First-principles data

| formula | space group | theory | remark | result |
|---|---|---|---|---|
| Ag2AlGaS2Te2 | P1 | GGA-PBEsol | - | hole effective mass (harmonic mean over directions) 0.251 m_0; shear modulus (VRH average) 19.36 GPa; E_VRH 52.34 GPa; maximum zone-centre vibrational frequency of the computational cell 411.1 cm⁻¹; energy of mixing ΔE_mix (reference states: AgAlSTe and AgGaSTe, both in space group Cc) 0.667 meV/atom; ν (Hill average) 0.351 |
| ordered ZnSn0.5Si0.5As2 | I-42m, tetragonal | r²SCAN+SOC | - | hole effective mass (harmonic mean over directions) 0.086 m_0 |
| HgSr2O3 | I4/mmm, tetragonal | HLE17 | doubtful | hole effective mass (harmonic mean over directions) 0.988 m_0 |
| YCO3F | P-62m | r²SCAN+D3(BJ)-ATM | doubtful | hole effective mass (harmonic mean over directions) 2.068 m_0 |